1. rhombohedral CaLa2Si2Te2 (R-3m): r²SCAN volume 28.1 A^3/atom